Calculated properties

Within PBE0-D3(BJ)//ωB97X-D3(BJ), the gas-phase dissociative ionization e⁻ + SiHF2Br → SiHF2⁺ + Br + 2 e⁻ (remark: not checked against measurements) is found to have a thermochemical onset at 0 K of 12.65 eV.
Within ωB97M-V//r²SCAN+rVV10, the reaction CH3* → CH2* + H* (decomposition of an adsorbed fragment; the group's H moves to a surface C atom that is two bonds from its site) at two neighbouring top atoms (C-CH3 and bare C) on 4H-polytype SiC(000-1) otherwise covered by H (cell cross-section 0.98 nm² parallel to the surface) (remark: r2SCAN+rVV10 missed its lab check on barriers) is found to have a barrier height of 1.50 eV and a backward reaction barrier of 1.71 eV.
Tetrakis(dimethylamido)molybdenum adsorbed on a full inhibitor layer of butanethiol (bound by BuSH → C4H9* + S* + ½ H2; 2.7 per nm²) on pristine W(110) (cell footprint 1.48 nm²) was studied in optB88-vdW//r²SCAN+rVV10 (remark: not checked against measurements), where its ΔE_ads for the molecularly adsorbed state (negative = stable) equals -1.18 eV.
An O atom (bonded to 2 In and 1 Zn; 2.37 Å from the defect) at an O vacancy holding one H (charge +1; as H on metal; the missing O was bonded to 2 In, 1 Ga and 1 Zn; nearest metals Ga at 1.6 Å, Zn at 2.0 Å, In at 2.2 Å, In at 2.6 Å and Zn at 3.3 Å) in amorphous InGaZnO4 (cooled at 3 K/ps) was studied in HSE06 on r²SCAN geometries (remark: such values missed their lab check; a learned potential made the glass), where its electric quadrupole coupling constant C_Q of the O-17 nucleus equals 6.76 MHz.
The reaction SiH4(g) + H* → SiH3* + H2(g) (exchange with a surface group; the molecule's H atom bonds to the surface group's H atom, and the rest of the molecule stays on the surface) at a surface N adatom on H-covered AlN(0001)-2×2 with N adatoms (1.00 nm² cell) was studied in rev-vdW-DF2//r²SCAN+rVV10 (remark: not checked against measurements; the product isn't quite the equation's), where its product-complex energy relative to the separated reactants (products adsorbed, not yet desorbed) equals 2.14 eV.
a vacant O site with NH introduced, near the interface of amorphous HfO2 on amorphous InGaZn4O7 (0.2 Å into the a-HfO2 from interface 1) was studied in HSE (remark: one site in one model; the defect moves or rebonds away from this site; a lower structure may be missing; includes a wider rearrangement of the stack; not checked against measurements), where its free-radical NH binding energy (positive for binding), total charge +2 unchanged equals 0.66 eV.
the gas-phase ion-pair formation e⁻ + TaCl3(OMe) → TaCl3⁻ + OCH3⁺ (rearranged) + e⁻ was studied in PBE0-D3(BJ)//ωB97X-D3(BJ) (remark: not checked against measurements; a ground state's spin is unsure), where its thermochemical onset at 0 K equals 10.37 eV.
A C atom (in C2H4O; bonded to 3 H and C) of reacted MeCHO (turned into C2H6NO (with NH2 from the slab, on Si)) on amorphous Si2N2O with 1.7 NH2, 3.4 OH and 3.4 NH per nm² (coverage = 0.85/nm2) was studied in r²SCAN+rVV10 (remark: one small patch, and a learned potential made the glass; the surface is metastable, as it has a lower form; other products may be lower), where its length of the C–H bond equals 1.09 Å, its bonded C–C distance equals 1.51 Å and its z coordinate relative to the highest non-hydrogen atom of the slab without adsorbate equals 1.6 Å.
Within CCSD(T)//ωB97X-D3(BJ), gaseous SiFCl3 (name: trichlorofluorosilane) (remark: not checked against measurements) is found to have an E(neutral) − E(anion) at the anion's equilibrium geometry of 2.73 eV.
substitutional Al on the Ta site in amorphous Ta75Si25 (mean across local environments, one per site) was studied in RPBE on r²SCAN geometries (remark: not checked against measurements; a learned potential made the glass), where its substitutional energy with respect to bulk aluminum and bulk tantalum equals -0.02 eV.
Within harmonic transition-state theory on RPBE//rev-vdW-DF2, the bond scission of adsorbed SiHF that gives SiH* and F* on iridium (111) is found to have a log₁₀ of the forward rate constant kf (s⁻¹) at 200 °C of -0.8, a log₁₀ of the forward rate constant kf (s⁻¹) at 300 °C of 1.5, a log₁₀ of the forward rate constant kf (s⁻¹) at 400 °C of 3.1 and a log10 of the site-normalized backward rate constant in s⁻¹ at unit coverages, 300 °C of 11.8.
C on Si's site next to a vacancy of Si in zinc-blende SiGe (F-43m) (an ordered alloy, net spin 1 μB at charge -1 and 0 μB at charge -2) was studied in r²SCAN (remark: the spin is unsure; the same atoms are lower as another defect; such values missed their lab check), where its reorganization energy in charge state -1, from the optimized geometry of charge state -2 equals 0.10 eV, its Huang–Rhys factor S for relaxation in charge state -1 from the geometry of charge state -2 equals 7.4, its effective vibrational energy ħΩ of the charge -1 state along the -1/-2 configuration coordinate equals 13 meV, its reorganization energy in charge state -2, from the optimized geometry of charge state -1 equals 0.11 eV, its Huang–Rhys factor S for relaxation in charge state -2 from the geometry of charge state -1 equals 7.7 and its effective vibrational energy ħΩ of the charge -2 state along the -1/-2 configuration coordinate equals 14 meV.
Within BEEF-vdW on rescaled rev-vdW-DF2 geometries, atomic N on the Ni/Si-terminated NiSi(111) surface (axes b < a < c, 1.3 N atoms/nm², most stable site) (remark: the same calculation in rev-vdW-DF2 missed its lab check on pure metals) is found to have a binding energy of N to the surface with respect to gaseous NH3 minus 3/2 H2 (negative when exothermic) of 0.20 eV.
A Si dangling bond (backed by two Si and one Ge, a model of the Pb1 centre) near the interface of SiO2 on strained Si0.75Ge0.25(001), lattice-matched in-plane to Si (1.0 Å into the Si0.75Ge0.25 from interface 1, total charge 0, reaction: Si-H + H′2 → Si-H′ + HH′) was studied in RPBE (remark: one path at one site in one model; the same calculation in HSE06 missed its lab check), where its initial-state energy EIS referenced to the isolated neutral passivated dangling bond and H2(g) equals 0.43 eV, its TS energy vs. isolated neutral passivated site + H2(g) equals 2.86 eV and its FS energy vs. lone neutral passivated center and H2(g) equals 0.15 eV.
Within RPBE//r²SCAN+rVV10, the reaction C2H4(g) → C2H4* (addition to dangling bonds; one C atom bonds to the bare site) at a bare C atom on otherwise H-covered diamond(001)-2×1 (co-adsorbed H on an adjacent C, slab supercell with 1.01 nm² surface area per side) (remark: not checked against measurements) is found to have a pre-reaction adsorption energy, negative when bound of 0.15 eV and an overall reaction energy, from the separated reactants to the product of -0.25 eV.
Within CCSD(T)//ωB97X-D3(BJ), the gas-phase dissociation CF2=CFCH=CH2 → CF2CFCHCH + H (parent molecule: 1,1,2-trifluoro-1,3-butadiene) (remark: not checked against measurements) is found to have a ΔE_diss(0 K) of 4.82 eV.
ScNi2Si2 (I4/mmm) was studied in GGA-PBEsol (remark: not checked against measurements), where its a-axis ρ₀λ figure of merit in the constant-mean-free-path approximation equals 11.1 ×10⁻¹⁶ Ω m², its (ρ₀λ)_c, constant mean free path equals 6.48 ×10⁻¹⁶ Ω m² and its ρλ averaged over directions at constant λ equals 8.97 ×10⁻¹⁶ Ω m².
the aqueous half-reaction [MoCl3(OH)(H2O)2] + e⁻ ⇌ [MoCl3(OH)(H2O)2]⁻ was studied in ωB97M-V/SMD//B3LYP-D4 with no outer waters and a literature proton hydration energy (remark: this method missed its lab check; the method's mean absolute error on like measurements is 0.49 V), where its standard reduction potential vs. SHE equals 0.29 V.
C-doped Ge (Fd-3m, 6.8×10²⁰ cm⁻³, 1.56 at.% substitutional C) (neutral dopants in a periodic supercell, undoped r2SCAN lattice parameters, without SOC, CBM taken at L) was studied in LAK on r²SCAN geometries (remark: not checked against measurements), where its change in energy on doping of the lowest level arising from the conduction band edge splitting equals -0.566 eV, its spectral weight (split conduction band edge, lowest level) equals 12 %, its change in energy on doping of the second-lowest level arising from the conduction band edge splitting equals -0.037 eV, its spectral weight carried by the second-lowest level arising from the conduction-band-edge splitting equals 70 %, its change in energy on doping of the third-lowest component of the split conduction band edge equals 0.063 eV and its spectral weight of the third-lowest level into which the conduction band edge splits equals 11 %.
Within r²SCAN+rVV10, SiHMe3 adsorbed on TiN(111), with a full layer of NH in the places of the next N (molecular adsorption, coverage 1.08 nm⁻²) (remark: an idealized termination) is found to have a deformation energy of the surface of 0.02 eV, a molecular deformation energy on adsorption of 0.00 eV, an interaction energy between the distorted adsorbate and distorted surface of -0.47 eV and an Ec^nl contribution to E_ads of -0.33 eV.
gaseous MoCp(OMe)2 (name: (cyclopentadienyl)dimethoxomolybdenum) was studied in binary-encounter-Bethe (BEB) theory on Hartree-Fock orbitals with an ωB97M-V threshold (remark: not checked against measurements; its ionization threshold is unsure; Hartree-Fock's electronic state may differ from DFT's), where its maximum total electron ionization cross section σ_max equals 24.2 Å² and its incident electron energy at maximum ionization cross section equals 78 eV.
Within HSE, C on Sb's site in AlSb (F-43m) (with the pure elements as reservoirs) (remark: not checked against measurements) is found to have a defect formation enthalpy with the Fermi energy at midgap of 1.84 eV, a ground-state defect charge for EF − EV = Eg/2 of -1 e and a defect formation energy ΔHD,q (q = -1, EF = EV) of 2.71 eV.
Within one-shot HSE06 on r²SCAN+rVV10 orbitals and geometries, a freestanding (011)-oriented monoclinic ZrO2 (P21/c) thin film with a thickness of 8 cation layers (clean surface, 2×1 supercell) (remark: not checked against measurements; the k-mesh can miss a band edge) is found to have an ionisation potential averaged over the two faces of 7.06 eV, a χ (mean of both faces) of 1.68 eV and a calculated energy gap (counting any surface states) of 5.38 eV.
A neutral Si atom on Ga's site in clean GaN(10-10) surface (cell cross-section 1.32 nm² parallel to the surface) was studied in rev-vdW-DF2//r²SCAN+rVV10 (remark: r2SCAN+rVV10 missed its lab check; the reference has a trapped carrier, so it depends on that one's depth), where its segregation energy from the 6th layer to the outermost layer, negative when segregation is favoured equals -0.10 eV, its ΔE_seg(L6→L2), negative for favourable segregation equals -1.07 eV, its total-energy difference E_3rd layer − E_6th layer equals -0.20 eV and its segregation energy from layer 6 to layer 4, negative if favorable equals -0.30 eV.